First-principles data

Y4AgIn (P4/mmm); r²SCAN; reflectivity at 450 nm: 50 %; reflectivity at 550 nm: 48 %; reflectivity at 633 nm: 49 %; reflectivity at 650 nm: 51 %
ScHfPt4Ga2 (P-6m2); r²SCAN; reflectivity at 450 nm: 40 %; reflectivity at 550 nm: 38 %; reflectivity at 633 nm: 47 %; reflectivity at 650 nm: 48 %